With r2SCAN with a full core hole, we obtain for an O atom (neighbours Ga at 1.88 Å (which has 4 O), Ga at 2.00 Å (6 O), In at 2.27 Å (6 O), In at 2.43 Å (6 O)) in amorphous indium gallium oxide with an atomic In:Ga ratio of 1:1 (defect-free, quenched sample 6, 1 eV broadening, energy scale calibrated to ZnO's measured peak) (remark: such values missed their lab check; a learned potential made the glass) an onset of the O K-edge absorption (where the cross-section reaches 0.25 Mb) of 532.10 eV, a centroid of the O K-edge absorption (over 528 to 548 eV) of 538.62 eV, a peak energy of the O K-edge absorption (1st of 2 peaks) of 533.8 eV and a peak energy of the O K-edge absorption (2nd of 2 peaks) of 537.8 eV. With r2SCAN with a full core hole, we obtain for an O atom (of a hydroxyl; neighbours Zn at 1.97 Å (which has 4 O), Zn at 2.01 Å (4 O), Zn at 2.06 Å (4 O); H at 1.006 Å; 1.01 Å from the defect) at interstitial H (charge +1; as a hydroxyl; nearest metals Zn at 2.2 Å, Zn at 2.3 Å, Zn at 2.4 Å, Zn at 2.5 Å and Zn at 2.6 Å) in amorphous indium zinc oxide with an atomic In:Zn ratio of 1:5 (1 eV broadening, energy scale calibrated to ZnO's measured peak) (remark: such values missed their lab check; a learned potential made the glass) an onset of the O K-edge absorption (where the cross-section reaches 0.25 Mb) of 533.96 eV, a centroid of the O K-edge absorption (over 528 to 548 eV) of 539.53 eV and a peak energy of the O K-edge absorption (the only peak) of 538.7 eV. Calculations on an O atom (neighbours Ga at 1.82 Å (which has 4 O), Ga at 1.86 Å (4 O), Zn at 2.02 Å (4 O); 2.41 Å from the defect) at an O vacancy (charge +2; the missing O was bonded to 3 Ga and 1 Zn; nearest metals Ga at 2.1 Å, Zn at 2.3 Å, Ga at 2.4 Å, Ga at 2.4 Å and Ga at 3.1 Å) in amorphous InGaZnO4 of low density (5.53 g/cm³) (1 eV broadening, energy scale calibrated to ZnO's measured peak) with r2SCAN with half a core hole (remark: such values missed their lab check; a learned potential made the glass) yield an onset of the O K-edge absorption (where the cross-section reaches 0.25 Mb) of 532.62 eV, a centroid of the O K-edge absorption (over 528 to 548 eV) of 538.92 eV and a peak energy of the O K-edge absorption (the only peak) of 537.4 eV. With r2SCAN with half a core hole, we obtain for an O atom (neighbours Zn at 1.90 Å (which has 4 O), Zn at 1.93 Å (4 O), Zn at 1.98 Å (4 O), Zn at 2.08 Å (4 O)) in amorphous Ga-Zn oxide (Ga:Zn = 1:2) (defect-free, quenched sample 7, rearranged to a lower form, 1 eV broadening, energy scale calibrated to ZnO's measured peak) (remark: such values missed their lab check; a learned potential made the glass) an onset of the O K-edge absorption (where the cross-section reaches 0.25 Mb) of 532.01 eV, a centroid of the O K-edge absorption (over 528 to 548 eV) of 539.13 eV, a peak energy of the O K-edge absorption (1st of 3 peaks) of 534.3 eV, a peak energy of the O K-edge absorption (2nd of 3 peaks) of 537.6 eV and a peak energy of the O K-edge absorption (3rd of 3 peaks) of 544.3 eV. With r2SCAN with a full core hole, we obtain for an O atom (neighbours Ga at 1.86 Å (which has 4 O), Ga at 1.89 Å (6 O), In at 2.17 Å (6 O)) in amorphous In-Ga oxide (In:Ga = 2:1) (defect-free, quenched sample 8, 1 eV broadening, energy scale calibrated to ZnO's measured peak) (remark: such values missed their lab check; a learned potential made the glass) an onset of the O K-edge absorption (where the cross-section reaches 0.25 Mb) of 532.57 eV, a centroid of the O K-edge absorption (over 528 to 548 eV) of 538.64 eV, a peak energy of the O K-edge absorption (1st of 2 peaks) of 534.8 eV and a peak energy of the O K-edge absorption (2nd of 2 peaks) of 539.1 eV. Calculations on an O atom (neighbours Ga at 1.88 Å (which has 4 O), Ga at 2.01 Å (5 O), In at 2.16 Å (5 O), In at 2.45 Å (5 O); 1.63 Å from the defect) at an O vacancy (charge +2; the missing O was bonded to 2 In and 1 Ga; nearest metals In at 2.1 Å, Ga at 2.2 Å, In at 2.5 Å, In at 2.9 Å and In at 3.1 Å) in amorphous indium gallium oxide with an atomic In:Ga ratio of 1:2 (1 eV broadening, energy scale calibrated to ZnO's measured peak) with r2SCAN with half a core hole (remark: such values missed their lab check; a learned potential made the glass; includes a lasting rearrangement of the glass) yield an onset of the O K-edge absorption (where the cross-section reaches 0.25 Mb) of 532.30 eV, a centroid of the O K-edge absorption (over 528 to 548 eV) of 538.59 eV and a peak energy of the O K-edge absorption (the only peak) of 536.7 eV. Calculations on an O atom (neighbours In at 2.07 Å (which has 5 O), In at 2.10 Å (5 O), In at 2.13 Å (5 O); 2.63 Å from the defect) at an O vacancy (charge 0; the missing O was bonded to 3 In and 1 Zn; nearest metals In at 1.6 Å, In at 2.1 Å, In at 2.4 Å, Zn at 2.7 Å and In at 3.7 Å) in amorphous indium zinc oxide with an atomic In:Zn ratio of 2:1 (1 eV broadening, energy scale calibrated to ZnO's measured peak) with LAK with a full core hole on r2SCAN geometries (remark: such values missed their lab check; a learned potential made the glass; it may ionize in a larger cell) yield an onset of the O K-edge absorption (where the cross-section reaches 0.25 Mb) of 531.27 eV, a centroid of the O K-edge absorption (over 528 to 548 eV) of 538.26 eV, a peak energy of the O K-edge absorption (1st of 3 peaks) of 532.8 eV, a peak energy of the O K-edge absorption (2nd of 3 peaks) of 536.9 eV and a peak energy of the O K-edge absorption (3rd of 3 peaks) of 546.9 eV. Calculations on an O atom (neighbours Ga at 1.95 Å (which has 5 O), Ga at 1.97 Å (5 O), Ga at 2.09 Å (5 O), Zn at 2.21 Å (5 O)) in amorphous gallium zinc oxide with an atomic Ga:Zn ratio of 5:1 (defect-free, quenched sample 1, 1 eV broadening, energy scale calibrated to ZnO's measured peak) with r2SCAN with half a core hole (remark: such values missed their lab check; a learned potential made the glass) yield an onset of the O K-edge absorption (where the cross-section reaches 0.25 Mb) of 532.50 eV, a centroid of the O K-edge absorption (over 528 to 548 eV) of 539.17 eV, a peak energy of the O K-edge absorption (1st of 3 peaks) of 535.2 eV, a peak energy of the O K-edge absorption (2nd of 3 peaks) of 540.0 eV and a peak energy of the O K-edge absorption (3rd of 3 peaks) of 542.0 eV. With r2SCAN with a full core hole, we obtain for an O atom (neighbours Ga at 1.95 Å (which has 5 O), Zn at 1.96 Å (4 O), Zn at 2.00 Å (4 O), In at 2.10 Å (4 O)) in amorphous In-Ga-Zn oxide (In:Ga:Zn = 2:1:2) (defect-free, quenched sample 7, 1 eV broadening, energy scale calibrated to ZnO's measured peak) (remark: such values missed their lab check; a learned potential made the glass) an onset of the O K-edge absorption (where the cross-section reaches 0.25 Mb) of 532.21 eV, a centroid of the O K-edge absorption (over 528 to 548 eV) of 538.70 eV, a peak energy of the O K-edge absorption (1st of 2 peaks) of 535.3 eV and a peak energy of the O K-edge absorption (2nd of 2 peaks) of 538.8 eV. Calculations on an O atom (neighbours Ga at 1.86 Å (which has 4 O), In at 2.05 Å (4 O), In at 2.37 Å (6 O); 2.42 Å from the defect) at an O vacancy (charge 0; the missing O was bonded to 2 In and 1 Ga; nearest metals In at 1.6 Å, Ga at 1.6 Å, In at 2.3 Å, In at 3.2 Å and Ga at 3.5 Å) in amorphous indium gallium oxide with an atomic In:Ga ratio of 3:1 (1 eV broadening, energy scale calibrated to ZnO's measured peak) with LAK with a full core hole on r2SCAN geometries (remark: such values missed their lab check; a learned potential made the glass) yield an onset of the O K-edge absorption (where the cross-section reaches 0.25 Mb) of 530.84 eV, a centroid of the O K-edge absorption (over 528 to 548 eV) of 538.43 eV, a peak energy of the O K-edge absorption (1st of 4 peaks) of 531.7 eV, a peak energy of the O K-edge absorption (2nd of 4 peaks) of 534.0 eV, a peak energy of the O K-edge absorption (3rd of 4 peaks) of 537.3 eV and a peak energy of the O K-edge absorption (4th of 4 peaks) of 540.4 eV. With r2SCAN with a full core hole, we obtain for an O atom (neighbours Zn at 2.04 Å (which has 4 O), Zn at 2.09 Å (4 O), In at 2.11 Å (5 O), In at 2.15 Å (6 O)) in amorphous indium zinc oxide with an atomic In:Zn ratio of 1:2 (defect-free, quenched sample 3, 1 eV broadening, energy scale calibrated to ZnO's measured peak) (remark: such values missed their lab check; a learned potential made the glass) an onset of the O K-edge absorption (where the cross-section reaches 0.25 Mb) of 531.68 eV, a centroid of the O K-edge absorption (over 528 to 548 eV) of 538.46 eV, a peak energy of the O K-edge absorption (1st of 3 peaks) of 534.5 eV, a peak energy of the O K-edge absorption (2nd of 3 peaks) of 538.5 eV and a peak energy of the O K-edge absorption (3rd of 3 peaks) of 541.1 eV. With r2SCAN with half a core hole, we obtain for an O atom (neighbours Ga at 1.87 Å (which has 4 O), Zn at 1.89 Å (4 O), In at 2.15 Å (6 O), In at 2.20 Å (6 O); 3.97 Å from the defect) at an O vacancy (charge 0; the missing O was bonded to 1 In and 2 Ga; nearest metals In at 1.3 Å, Ga at 1.8 Å, Ga at 2.4 Å, In at 3.3 Å and Zn at 3.5 Å) in non-crystalline In–Ga–Zn oxide with [In]:[Ga]:[Zn] = 2:3:1 (1 eV broadening, energy scale calibrated to ZnO's measured peak) (remark: such values missed their lab check; a learned potential made the glass) an onset of the O K-edge absorption (where the cross-section reaches 0.25 Mb) of 532.68 eV, a centroid of the O K-edge absorption (over 528 to 548 eV) of 539.31 eV, a peak energy of the O K-edge absorption (1st of 2 peaks) of 536.6 eV and a peak energy of the O K-edge absorption (2nd of 2 peaks) of 539.5 eV. Calculations on an O atom (neighbours Ga at 1.88 Å (which has 4 O), Ga at 1.93 Å (4 O), In at 2.31 Å (6 O); 2.22 Å from the defect) at an O vacancy (charge +2; the missing O was bonded to 1 Ga and 2 Zn; nearest metals Ga at 2.2 Å, Zn at 2.4 Å, Zn at 2.6 Å, Ga at 3.2 Å and Ga at 3.5 Å) in amorphous In-Ga-Zn oxide (In:Ga:Zn = 1:4:1) (1 eV broadening, energy scale calibrated to ZnO's measured peak) with r2SCAN with a full core hole (remark: such values missed their lab check; a learned potential made the glass; includes a lasting rearrangement of the glass) yield an onset of the O K-edge absorption (where the cross-section reaches 0.25 Mb) of 531.68 eV, a centroid of the O K-edge absorption (over 528 to 548 eV) of 538.75 eV, a peak energy of the O K-edge absorption (1st of 3 peaks) of 532.9 eV, a peak energy of the O K-edge absorption (2nd of 3 peaks) of 536.5 eV and a peak energy of the O K-edge absorption (3rd of 3 peaks) of 541.2 eV. Calculations on an O atom (neighbours Ga at 1.86 Å (which has 4 O), Zn at 1.99 Å (4 O), Zn at 2.00 Å (4 O), Zn at 2.09 Å (4 O)) in amorphous Ga-Zn oxide (Ga:Zn = 2:1) (defect-free, quenched sample 1, 1 eV broadening, energy scale calibrated to ZnO's measured peak) with LAK with a full core hole on r2SCAN geometries (remark: such values missed their lab check; a learned potential made the glass) yield an onset of the O K-edge absorption (where the cross-section reaches 0.25 Mb) of 532.70 eV, a centroid of the O K-edge absorption (over 528 to 548 eV) of 538.39 eV, a peak energy of the O K-edge absorption (1st of 3 peaks) of 534.9 eV, a peak energy of the O K-edge absorption (2nd of 3 peaks) of 538.0 eV and a peak energy of the O K-edge absorption (3rd of 3 peaks) of 544.8 eV. Calculations on an O atom (of a hydroxyl; neighbours Zn at 2.00 Å (which has 5 O), In at 2.24 Å (6 O), In at 2.32 Å (6 O); H at 0.990 Å; 0.99 Å from the defect) at interstitial H (charge +1; as a hydroxyl; nearest metals Zn at 2.5 Å, In at 2.8 Å, In at 2.9 Å, In at 3.0 Å and In at 3.0 Å) in amorphous In-Ga-Zn oxide (In:Ga:Zn = 10:1:1) (1 eV broadening, energy scale calibrated to ZnO's measured peak) with r2SCAN with a full core hole (remark: such values missed their lab check; a learned potential made the glass; the structure isn't a minimum in HSE06; includes a lasting rearrangement of the glass) yield an onset of the O K-edge absorption (where the cross-section reaches 0.25 Mb) of 533.36 eV, a centroid of the O K-edge absorption (over 528 to 548 eV) of 539.35 eV, a peak energy of the O K-edge absorption (1st of 2 peaks) of 536.3 eV and a peak energy of the O K-edge absorption (2nd of 2 peaks) of 539.2 eV. Calculations on an O atom (neighbours Ga at 1.82 Å (which has 4 O), Ga at 1.93 Å (5 O), Zn at 2.01 Å (4 O); 1.91 Å from the defect) at an O vacancy (charge +2; the missing O was bonded to 2 Ga and 1 Zn; nearest metals Zn at 2.1 Å, Ga at 2.1 Å, Ga at 2.5 Å, Ga at 3.1 Å and Ga at 3.7 Å) in amorphous gallium zinc oxide with an atomic Ga:Zn ratio of 1:1 (1 eV broadening, energy scale calibrated to ZnO's measured peak) with r2SCAN with a full core hole (remark: such values missed their lab check; a learned potential made the glass; includes a lasting rearrangement of the glass) yield an onset of the O K-edge absorption (where the cross-section reaches 0.25 Mb) of 532.21 eV, a centroid of the O K-edge absorption (over 528 to 548 eV) of 538.64 eV, a peak energy of the O K-edge absorption (1st of 3 peaks) of 534.6 eV, a peak energy of the O K-edge absorption (2nd of 3 peaks) of 539.9 eV and a peak energy of the O K-edge absorption (3rd of 3 peaks) of 542.1 eV. With LAK with a full core hole on r2SCAN geometries, we obtain for an O atom (neighbours Ga at 1.82 Å (which has 4 O), Ga at 1.86 Å (4 O), In at 2.18 Å (5 O)) in non-crystalline In–Ga–Zn oxide with [In]:[Ga]:[Zn] = 1:2:1 (defect-free, quenched sample 5, 1 eV broadening, energy scale calibrated to ZnO's measured peak) (remark: such values missed their lab check; a learned potential made the glass) an onset of the O K-edge absorption (where the cross-section reaches 0.25 Mb) of 532.73 eV, a centroid of the O K-edge absorption (over 528 to 548 eV) of 538.52 eV, a peak energy of the O K-edge absorption (1st of 2 peaks) of 534.4 eV and a peak energy of the O K-edge absorption (2nd of 2 peaks) of 541.6 eV. With r2SCAN with half a core hole, we obtain for an O atom (neighbours Zn at 1.98 Å (which has 4 O), Zn at 2.03 Å (5 O), Zn at 2.05 Å (4 O), In at 2.18 Å (5 O)) in non-crystalline In–Ga–Zn oxide with [In]:[Ga]:[Zn] = 1:3:6 (defect-free, quenched sample 8, 1 eV broadening, energy scale calibrated to ZnO's measured peak) (remark: such values missed their lab check; a learned potential made the glass) an onset of the O K-edge absorption (where the cross-section reaches 0.25 Mb) of 531.61 eV, a centroid of the O K-edge absorption (over 528 to 548 eV) of 538.61 eV, a peak energy of the O K-edge absorption (1st of 3 peaks) of 535.0 eV, a peak energy of the O K-edge absorption (2nd of 3 peaks) of 538.9 eV and a peak energy of the O K-edge absorption (3rd of 3 peaks) of 547.2 eV. With r2SCAN with a full core hole, we obtain for an O atom (neighbours Ga at 1.86 Å (which has 4 O), Ga at 2.09 Å (4 O), In at 2.17 Å (6 O), In at 2.33 Å (6 O); 2.36 Å from the defect) at an O vacancy (charge 0; the missing O was bonded to 1 In and 2 Ga; nearest metals In at 1.5 Å, Ga at 1.6 Å, Ga at 2.4 Å, Zn at 2.7 Å and In at 3.4 Å) in non-crystalline In–Ga–Zn oxide with [In]:[Ga]:[Zn] = 3:1:1 (1 eV broadening, energy scale calibrated to ZnO's measured peak) (remark: such values missed their lab check; a learned potential made the glass) an onset of the O K-edge absorption (where the cross-section reaches 0.25 Mb) of 532.44 eV, a centroid of the O K-edge absorption (over 528 to 548 eV) of 538.17 eV, a peak energy of the O K-edge absorption (1st of 2 peaks) of 534.4 eV and a peak energy of the O K-edge absorption (2nd of 2 peaks) of 538.4 eV. Calculations on an O atom (neighbours Zn at 2.07 Å (which has 4 O), In at 2.20 Å (5 O), In at 2.21 Å (6 O), In at 2.27 Å (5 O)) in amorphous indium zinc oxide with an atomic In:Zn ratio of 5:1 (defect-free, quenched sample 3, 1 eV broadening, energy scale calibrated to ZnO's measured peak) with LAK with a full core hole on r2SCAN geometries (remark: such values missed their lab check; a learned potential made the glass) yield an onset of the O K-edge absorption (where the cross-section reaches 0.25 Mb) of 531.40 eV, a centroid of the O K-edge absorption (over 528 to 548 eV) of 538.03 eV, a peak energy of the O K-edge absorption (1st of 3 peaks) of 532.8 eV, a peak energy of the O K-edge absorption (2nd of 3 peaks) of 535.4 eV and a peak energy of the O K-edge absorption (3rd of 3 peaks) of 538.6 eV. Calculations on an O atom (neighbours Ga at 1.81 Å (which has 4 O), Ga at 1.82 Å (5 O), Ga at 2.09 Å (6 O)) in non-crystalline Ga2O3 (defect-free, quenched sample 8, 1 eV broadening, energy scale calibrated to ZnO's measured peak) with r2SCAN with a full core hole (remark: such values missed their lab check; a learned potential made the glass) yield an onset of the O K-edge absorption (where the cross-section reaches 0.25 Mb) of 532.51 eV, a centroid of the O K-edge absorption (over 528 to 548 eV) of 539.10 eV, a peak energy of the O K-edge absorption (1st of 3 peaks) of 534.7 eV, a peak energy of the O K-edge absorption (2nd of 3 peaks) of 539.9 eV and a peak energy of the O K-edge absorption (3rd of 3 peaks) of 543.4 eV. Calculations on an O atom (neighbours In at 2.15 Å (which has 5 O), In at 2.16 Å (5 O), In at 2.27 Å (4 O), In at 2.33 Å (6 O); 2.94 Å from the defect) at an O vacancy (charge 0; the missing O was bonded to 3 In; nearest metals In at 1.9 Å, In at 2.0 Å, In at 2.3 Å, In at 2.5 Å and In at 3.4 Å) in non-crystalline In2O3 (1 eV broadening, energy scale calibrated to ZnO's measured peak) with r2SCAN with half a core hole (remark: such values missed their lab check; a learned potential made the glass; it may ionize in a larger cell; includes a lasting rearrangement of the glass) yield an onset of the O K-edge absorption (where the cross-section reaches 0.25 Mb) of 531.05 eV, a centroid of the O K-edge absorption (over 528 to 548 eV) of 538.00 eV, a peak energy of the O K-edge absorption (1st of 2 peaks) of 533.2 eV and a peak energy of the O K-edge absorption (2nd of 2 peaks) of 538.2 eV. Calculations on an O atom (neighbours Ga at 1.77 Å (which has 4 O), Zn at 1.88 Å (4 O), Zn at 1.97 Å (4 O)) in amorphous In-Ga-Zn oxide (In:Ga:Zn = 2:1:3) (defect-free, quenched sample 2, 1 eV broadening, energy scale calibrated to ZnO's measured peak) with LAK with a full core hole on r2SCAN geometries (remark: such values missed their lab check; a learned potential made the glass) yield an onset of the O K-edge absorption (where the cross-section reaches 0.25 Mb) of 532.27 eV, a centroid of the O K-edge absorption (over 528 to 548 eV) of 538.75 eV, a peak energy of the O K-edge absorption (1st of 2 peaks) of 534.9 eV and a peak energy of the O K-edge absorption (2nd of 2 peaks) of 540.9 eV. With r2SCAN with half a core hole, we obtain for an O atom (neighbours Ga at 1.88 Å (which has 4 O), Zn at 1.98 Å (4 O), In at 2.12 Å (6 O)) in amorphous In-Ga-Zn oxide (In:Ga:Zn = 4:1:1) (defect-free, quenched sample 7, 1 eV broadening, energy scale calibrated to ZnO's measured peak) (remark: such values missed their lab check; a learned potential made the glass) an onset of the O K-edge absorption (where the cross-section reaches 0.25 Mb) of 531.93 eV, a centroid of the O K-edge absorption (over 528 to 548 eV) of 538.71 eV, a peak energy of the O K-edge absorption (1st of 4 peaks) of 534.6 eV, a peak energy of the O K-edge absorption (2nd of 4 peaks) of 537.3 eV, a peak energy of the O K-edge absorption (3rd of 4 peaks) of 543.6 eV and a peak energy of the O K-edge absorption (4th of 4 peaks) of 546.5 eV.